| Compound | Symmetry | Theory | ΔE_mix vs. R3c ScInO3 and R3c YInO3 [meV atom⁻¹] | Hole effective mass (harmonic mean over directions) [m₀] |
|---|---|---|---|---|
| Y3ScIn4O12 | R3 | DFT-PBE | 7.617 | 2.653 |